[HSE06] hexagonal HfZrSbAs (space group P63mc, #186), point defect Ti_{Zr}, 1 in 8: ΔE_sub = 0.81 eV
[r²SCAN] tetragonal CaIn6Sn (space group P4/mmm, #123), point defect Cd_{In} (site 1 of 2), 1 in 24: ΔE_sub = 0.16 eV
[LDA] trigonal Pd25Ge9 (space group P-3, #147), point defect Sb_{Ge} (8-fold site), 1 in 9 (remark: doubtful: it includes the strain energy of another functional's geometry): ΔE_sub = 0.57 eV
[r²SCAN] stannite Cu2CdGeSe4, point defect Ag_{Cd}, 1 in 5 (remark: doubtful): ΔE_sub = 1.01 eV
[vdW-DF2] rhombohedral Ba2AuO2Br (space group R-3m, #166), point defect S_{Br}, 1 in 4: ΔE_sub = 2.30 eV
[PBEsol] monoclinic Cd2ZnSeTe2 (space group Cm, #8), point defect As_{Se}, 1 in 6: ΔE_sub = 1.72 eV
[PBEsol] tetragonal FeIn2Se4 (space group I-4, #82), point defect Cu_{Fe}, 1 in 5: ΔE_sub = -0.53 eV
[HSE06] tetragonal TiMoC (space group I41md, #109), point defect W_{Mo}, 1 in 10 (remark: doubtful: it includes the strain energy of another functional's geometry): ΔE_sub = 0.13 eV
[PBEsol] wurtzite-derived Mg2PN3, point defect Nb_{Mg}, 1 in 12: ΔE_sub = 3.89 eV
[PBEsol] rhombohedral La6Rh2CoAu (space group R3, #146), point defect Pd_{Rh} (next to 1 Au and 6 La), 1 in 8: ΔE_sub = 0.05 eV
[HSE06] tetragonal Zr3AgZn2 (space group P4/mmm, #123), point defect Hf_{Zr} (13-fold site), 1 in 12 (remark: doubtful: it relaxed to a cell whose proportions differ from the given one's by over 8%): ΔE_sub = 0.20 eV
[PBEsol] cubic ordered Hf0.5Zr0.5V2 (space group F-43m, #216), point defect Ta_{Hf}, 1 in 4: ΔE_sub = -0.27 eV
[r²SCAN] tetragonal V2Pd3 (space group I4/mmm, #139), point defect Ni_{Pd} (next to 4 Pd and 8 V), 1 in 15: ΔE_sub = 0.23 eV
[HSE06] Sn3Ge4Se2Te5 (space group Cm), Bi substituting for Sn (site 2 of 3), 1 in 9 (remark: doubtful: it includes the strain energy of another functional's geometry): ΔE_sub = 0.59 eV
[MACE-MPA-0 (machine-learned potential)] ZrAgZn2 (space group P4/mmm), Na substituting for Zr, 1 in 8 (remark: doubtful: it relaxed to a cell whose proportions differ from the given one's by over 8%): ΔE_sub = 1.46 eV
[OFR2] cubic CaLaPt4 (space group F-43m, #216), point defect Pd_{Pt}, 1 in 16 (remark: doubtful: it includes the strain energy of another functional's geometry): ΔE_sub = 0.41 eV